DFT results

Within r²SCAN, Li2CaMgAl2N4 [Pc] is found to have a mass per unit volume of 2.79 g/cc, a signed distance to the hull of all other phases (positive above) of 64 meV/atom and a cohesive energy per atom of 4.45 eV atom⁻¹.
Within r²SCAN, triclinic SrBi12Sc10ZrO36 [P1, no. 1] is found to have a mass per unit volume of 7.33 g/cc and a cohesive energy per atom of 5.47 eV atom⁻¹.
Within r²SCAN, orthorhombic WReAl2B2 [Amm2, no. 38] is found to have a mass per unit volume of 10.88 g/cc, a signed distance to the hull of all other phases (positive above) of 138 meV/atom, a cohesive energy per atom of 6.10 eV atom⁻¹ and a density of states at the Fermi level of 0.26 per eV per atom.
rhombohedral ordered Ba0.75Sr0.25Te0.5Se0.5 [R-3m, no. 166] was studied in r²SCAN+rVV10, where its mass per unit volume equals 4.99 g/cc, its signed distance to the hull of all other phases (positive above) equals 24 meV/atom and its cohesive energy per atom equals 4.61 eV atom⁻¹.
rhombohedral ordered NaSn0.75Ge0.25P [R3m, no. 160] was studied in r²SCAN+rVV10, where its mass per unit volume equals 3.63 g/cc and its cohesive energy per atom equals 3.11 eV atom⁻¹.
triclinic V14Mo14O76Te [P1, no. 1] was studied in r²SCAN+rVV10, where its mass per unit volume equals 3.95 g/cc, its signed distance to the hull of all other phases (positive above) equals 76 meV/atom and its cohesive energy per atom equals 5.75 eV atom⁻¹.
Within r²SCAN+U, YCu3O6 [I41/a] is found to have a mass per unit volume of 5.53 g/cc and a signed distance to the hull of all other phases (positive above) of 117 meV/atom.
Tl31Ga(P2O7)8 [P3] (no spin) was studied in r²SCAN, where its mass per unit volume equals 7.42 g/cc and its cohesive energy per atom equals 4.47 eV atom⁻¹.
Within vdW-DF-cx, TiAsTe4 [Cm] is found to have a mass per unit volume of 6.63 g/cc, a signed distance to the hull of all other phases (positive above) of 23 meV/atom and a density of states at the Fermi level of 0.03 per eV per atom.
Within r²SCAN, CaCdBe(SO4)F4 [I-4m2] is found to have a mass per unit volume of 3.86 g/cc and a cohesive energy per atom of 4.74 eV atom⁻¹.
Within r²SCAN, triclinic PbAcBi11Sc10TiO36 [P1, no. 1] is found to have a mass per unit volume of 7.58 g/cc and a cohesive energy per atom of 5.50 eV atom⁻¹.
hexagonal InNb3O6 [P-62m, no. 189] was studied in r²SCAN, where its mass per unit volume equals 5.16 g/cc, its signed distance to the hull of all other phases (positive above) equals 191 meV/atom and its cohesive energy per atom equals 6.20 eV atom⁻¹.
Within r²SCAN, trigonal Ta5In2C4 [P-3m1, no. 164] (no spin) is found to have a mass per unit volume of 12.80 g/cc, a cohesive energy per atom of 7.31 eV atom⁻¹ and a density of states at the Fermi level of 0.534 per eV per atom.
Within r²SCAN, Fe6CoPd [P4/mmm] is found to have a mass per unit volume of 8.53 g/cc, a signed distance to the hull of all other phases (positive above) of 13 meV/atom, a cohesive energy per atom of 4.69 eV atom⁻¹ and a density of states at the Fermi level of 0.67 per eV per atom.
La3Y3IrGa2 [P-62m] was studied in GGA-PBEsol, where its mass per unit volume equals 7.02 g/cc, its signed distance to the hull of all other phases (positive above) equals 51 meV/atom and its density of states at the Fermi level equals 0.60 per eV per atom.
Within r²SCAN, Zr2MnAl3 [P63/mmc] is found to have a mass per unit volume of 5.03 g/cc, a cohesive energy per atom of 4.77 eV atom⁻¹ and a density of states at the Fermi level of 0.466 per eV per atom.
NaNi2Ge2 [I-42m] was studied in r²SCAN, where its mass per unit volume equals 5.33 g/cc, its signed distance to the hull of all other phases (positive above) equals 93 meV/atom, its cohesive energy per atom equals 3.79 eV atom⁻¹ and its density of states at the Fermi level equals 0.36 per eV per atom.
orthorhombic CsPb3O6 [Cmcm, no. 63] was studied in r²SCAN, where its mass per unit volume equals 6.37 g/cc, its signed distance to the hull of all other phases (positive above) equals 65 meV/atom, its cohesive energy per atom equals 3.71 eV atom⁻¹ and its density of states at the Fermi level equals 0.12 per eV per atom.
Within r²SCAN, Ba2Pd3PtTl2In2 [Pm] is found to have a mass per unit volume of 9.38 g/cc, a signed distance to the hull of all other phases (positive above) of 44 meV/atom, a cohesive energy per atom of 3.70 eV atom⁻¹ and a density of states at the Fermi level of 0.58 per eV per atom.
K2CuAl13Te20 [P1] was studied in r²SCAN+rVV10, where its mass per unit volume equals 4.38 g/cc and its cohesive energy per atom equals 3.50 eV atom⁻¹.
cubic Ca6Mg19Al4 [F-43m, no. 216] was studied in r²SCAN, where its mass per unit volume equals 1.85 g/cc, its signed distance to the hull of all other phases (positive above) equals 20 meV/atom, its cohesive energy per atom equals 2.16 eV atom⁻¹ and its density of states at the Fermi level equals 0.55 per eV per atom.
Within r²SCAN+U, MnTiO4 [P21/c] is found to have a mass per unit volume of 4.68 g/cc and a signed distance to the hull of all other phases (positive above) of 18 meV/atom.
Within r²SCAN, tetragonal Y5Ru3 [P4/mmm, no. 123] is found to have a mass per unit volume of 6.53 g/cc, a signed distance to the hull of all other phases (positive above) of 2 meV/atom, a cohesive energy per atom of 5.26 eV atom⁻¹ and a density of states at the Fermi level of 0.46 per eV per atom.
tetragonal BaTa4O6 [P4/mmm, no. 123] was studied in r²SCAN, where its mass per unit volume equals 11.10 g/cc, its cohesive energy per atom equals 7.30 eV atom⁻¹ and its density of states at the Fermi level equals 0.173 per eV per atom.